monoclinic MgNi$_{5}$AsP (space group C2/c, no. 15)
functional: DFT (LDA)
density of states N(E) averaged over approximately E$_{F}$ ± 0.4 eV: 0.608 states/eV per atom

AlB2-type zirconium diboride (space group P6/mmm, no. 191)
functional: WC
remark: doubtful: it includes the strain energy of another functional's geometry
formation enthalpy: -1.06 eV atom⁻¹
measured: formation enthalpy = -324 kJ/mol (298 K)

tetragonal LaPdGe$_{2}$Si (space group I4mm, no. 107)
functional: DFT (r2SCAN)
formation enthalpy: -0.72 eV atom⁻¹

Ti2NbAl3 (space group Cmmm), Zn substituting for Al (next to 4 Al, 2 Nb and 6 Ti), 1 in 18
functional: AM05
density of states N(E) averaged over approximately E$_{F}$ ± 0.4 eV: 0.716 states/eV per atom

chalcopyrite ZnSnP2 (space group I-42d), Pd substituting for Zn, 1 in 8
functional: HLE17
calculated largest gap near E$_{F}$: 0.516 eV
calculated ε(lowest unoccupied) − ε(highest occupied): 0.000 eV
measured: undoped ZnSnP2 (chalcopyrite, I-42d): band gap = 1.6 eV (direct, approximate value)

Zr4InN3 (space group P63/mmc), P substituting for N (site 2 of 2), 1 in 18
functional: TM
remark: doubtful: it includes the strain energy of another functional's geometry
ΔE$_{sub}$: 2.36 eV

Ti3Ta2Al2C3 (space group R3m), Zn substituting for Al (next to 6 Al, 3 Ta and 3 Ti), 1 in 8
functional: DFT (r2SCAN)
ΔE$_{sub}$: 0.66 eV

(100) tetragonal CsAuH$_{3}$ surface (space group I4/mmm, no. 139), 12.5 Å thick film
functional: hybrid DFT (HSE06)
IP: 5.85 eV

monoclinic Fr$_{4}$Mg$_{2}$Se$_{3}$S (space group Cm, no. 8)
functional: DFT (r2SCAN)
volume per atom: 38.1 Å³ per atom

orthorhombic Zr$_{2}$TiSnO$_{8}$ (space group C222, no. 21)
functional: rigid-ion Morse (force field)
volume per atom: 13.3 Å³ per atom

Nb4V2Mo3 (space group P-3m1), (10-10) surface, 11.6 Å film
functional: hybrid DFT (HSE06)
E$_{vac}$ − E$_{F}$: 3.85 eV

orthorhombic Y$_{4}$CoCu$_{3}$ (space group Pmm2, no. 25), Cu-site Fe (site 3 of 3), 1 of 12 replaced
functional: r2SCAN+rVV10
density of states N(E) averaged over approximately E$_{F}$ ± 0.4 eV: 0.833 states/eV per atom

monoclinic In$_{2}$Sn (space group C2/m, no. 12)
functional: MS-B86bl
remark: doubtful: it includes the strain energy of another functional's geometry
formation enthalpy: 0.01 eV atom⁻¹

tetragonal TiNi$_{2}$Ga (space group P4/mmm, no. 123)
functional: r2SCAN+rVV10
density of states N(E) averaged over approximately E$_{F}$ ± 0.4 eV: 0.717 states/eV per atom

Sn3Ge4 (space group P-1), neutral Sn interstitial, 28-atom cell
functional: DFT (r2SCAN)
largest host-atom relaxation distance: 1.424 Å

(100) tetragonal Sc$_{2}$In$_{3}$ surface (space group P4/m, no. 83), 10.6 Å thick film
functional: hybrid DFT (HSE06)
calculated bandgap: 0.00 eV

monoclinic scandium niobate (ScNbO$_{4}$) (space group C2/m, no. 12), Sc-site Al, 1 of 6 replaced
functional: hybrid DFT (HSE06)
cell parameter a: 12.71 Å
unit cell dimension b: 3.868 Å
c-axis lattice parameter: 6.780 Å
avg. dopant–NN distance (6 neighbors): 1.956 Å
volume change per atom: -2.387 %

Mg2WRh3 (space group P4/mmm), Ru substituting for Rh (next to 8 Mg and 4 Rh), 1 in 12
functional: DFT (r2SCAN)
cell parameter a: 2.919 Å
c-axis lattice parameter: 10.37 Å
avg. dopant–NN distance (12 neighbors): 2.752 Å
volume change per atom: 0.259 %

Be13AsTe12 (space group P1), far pair
functional: DFT (LDA)
remark: doubtful: it includes the strain energy of another functional's geometry
pair interaction energy (negative = attractive): -0.031 eV

LaNi4In6 (space group I-42m)
functional: hybrid DFT (HSE06)
density of states N(E) averaged over approximately E$_{F}$ ± 0.4 eV: 0.341 states/eV per atom

monoclinic SnMoSe$_{3}$Te (space group Pm, no. 6)
functional: hybrid DFT (HSE06)
density of states N(E) averaged over approximately E$_{F}$ ± 0.2 eV: 0.280 states/eV per atom

monoclinic potassium hexafluoroarsenate (KAsF$_{6}$) (space group C2/m, no. 12), (010) face, 11.5 Å thick film
functional: DFT (PBEsol)
electron affinity: 3.96 eV

EuHCl (space group P4/nmm)
functional: PET-OMat-S (machine-learned potential)
G$_{VRH}$: 25.14 GPa
aggregate Young's modulus Y (VRH): 61.78 GPa
C$_{11}$: 75.17 GPa
C$_{12}$: 21.47 GPa
C$_{13}$: 24.66 GPa
C$_{33}$: 52.92 GPa

NaCdAs (space group Pnma), (001) surface, 8.0 Å film
functional: PBEsol+D3(BJ)
IP: 3.17 eV

monoclinic Sn$_{2}$Si$_{4}$C$_{3}$Ge$_{3}$ (space group Pm, no. 6), neutral vacancy on the Ge sublattice (site 2 of 3), 24-atom supercell
functional: vdW-DF2
density of states N(E) averaged over approximately E$_{F}$ ± 0.4 eV: 0.198 states/eV per atom

TiMoCo6Al4 (space group I4/mmm)
functional: BEEF-vdW
density of states N(E) averaged over approximately E$_{F}$ ± 0.4 eV: 0.671 states/eV per atom

(11-20) trigonal U$_{2}$PN$_{2}$ surface (space group P-3m1, no. 164), 3.7 Å thick film
functional: DFT (PBEsol)
density of states N(E) averaged over approximately E$_{F}$ ± 0.2 eV: 2.137 states/eV per atom
spin polarization near the Fermi level: 95.32 %

orthorhombic Ca$_{2}$Rh$_{4}$Sn$_{3}$Sb (space group C222, no. 21)
functional: DFT (r2SCAN)
cell parameter a: 6.344 Å
unit cell dimension b: 6.345 Å
c-axis lattice parameter: 10.61 Å

(11-20) hexagonal Cu$_{6}$InSn surface (space group P-6m2, no. 187), 13.6 Å thick film
functional: r2SCAN+D3(BJ)
surface energy: 1.57 J m⁻²

monoclinic In$_{6}$Se$_{3}$S$_{2}$ (space group C2/m, no. 12), neutral vacancy on the Se sublattice (6-fold site), 33-atom supercell
functional: optB88-vdW
density of states N(E) averaged over approximately E$_{F}$ ± 0.4 eV: 0.328 states/eV per atom

hexagonal titanium monosulfide (TiS) (space group P-6m2, no. 187), Ti-site W, 1 of 18 replaced
functional: optB88-vdW
remark: doubtful: it includes the strain energy of another functional's geometry
ΔE$_{sub}$: 2.89 eV

rhombohedral Ca$_{2}$SCl$_{2}$ (space group R-3m, no. 166), atomically thin sheet, 3L
functional: HSE06+D3
electron affinity: 2.88 eV